Computed values

VNi [Pm-3m]; RPA@PBEsol (remark: doubtful: it includes the strain energy of another functional's geometry); formation energy per atom: -0.02 eV atom⁻¹
ordered K₀.₅Rb₂.₅AuBr₂ [C2/m, no. 12]; r²SCAN+SOC; formation energy per atom: -1.44 eV atom⁻¹
Y3Ni2ZnAl3 [P-62m]; PBEsol; formation energy per atom: -0.54 eV atom⁻¹
MgHg4SeTe4 [R3m]; LDA (remark: doubtful: it includes the strain energy of another functional's geometry); formation energy per atom: -0.26 eV atom⁻¹
EuIr2Sb2 [I4/mmm]; HSE06 (remark: doubtful: it includes the strain energy of another functional's geometry); formation energy per atom: -0.57 eV atom⁻¹
VSnIrS₆ [Cm, no. 8]; r²SCAN+D3(BJ); formation energy per atom: -0.72 eV atom⁻¹
IrSnTe4 [P2/m]; MACE-MPA-0 (machine-learned potential) (remark: doubtful: it includes the strain energy of another functional's geometry); formation energy per atom: -0.25 eV atom⁻¹
CuInSn2O6 [R3]; r2SCAN; formation energy per atom: -1.58 eV atom⁻¹